When orthorhombic ordered Mg₀.₂Cd₀.₂Hg₀.₆Te(010) (space group Imm2) (6.9 Å slab) is calculated with AM05 (remark: doubtful: it includes the strain energy of another functional's geometry), the surface energy σ is 0.26 J m⁻². When Sn substituting for Ga in Y3Pd4Ga4 (space group C2/m) (1 in 12) is calculated with SevenNet-0 (machine-learned potential), the substitution energy is 0.11 eV. We ran PBE0 on a substitutional Ni impurity at the Ga site in orthorhombic AgCd₂GaS₄ (space group Pmn2₁) (1/4 substitution) and found that its computed widest DOS gap near the Fermi level EF is 1.902 eV, its computed energy of the lowest unoccupied state relative to the highest occupied state is 1.902 eV, its net magnetic moment of the simulation cell (spin only) is 3 μB and its highest spin magnetic moment among all atomic sites is 1.714 μB. When undoped AgCd2GaS4 (orthorhombic, Pmn21) is measured, the optical gap is 2.15 eV (300 K). When a substitutional Co impurity at the Ru site (site 2 of 2) in orthorhombic Ru₂Si (space group Pnma) (1/16 substitution) is calculated with r2SCAN meta-GGA, the electronic DOS in a window of about ±0.4 eV centered on the Fermi energy is 0.756 states/eV per atom. When rhombohedral SnSb₂Te₄ (space group R-3m) is calculated with DFT-LDA, the computed widest DOS gap near the Fermi level EF is 0.210 eV and the computed energy of the lowest unoccupied state relative to the highest occupied state is 0.210 eV. When the (100) surface of CsThS2F (space group P21/m) (7.9 Å film) is calculated with HSE06 hybrid DFT, the computed smallest direct gap is 4.160 eV. We ran PBEsol+DMFT on a substitutional Ta impurity at the Zr site in monoclinic Zr₂Co₃Si₄ (space group P2₁/c) (1/8 substitution) and found that its largest persistent d-electron local moment in the paramagnet is 0.104 μB and its largest instantaneous d-shell magnetic moment is 1.356 μB. We ran r2SCAN meta-GGA on monoclinic Mo₂PtPd₆(001) (space group C2/m) (11.6 Å slab) and found that its nearest-neighbor distance averaged over all atoms is 2.613 angstrom, its z_max − z_min of the slab's atomic positions is 10.07 angstrom and its shortest nearest-neighbor distance is 2.541 angstrom.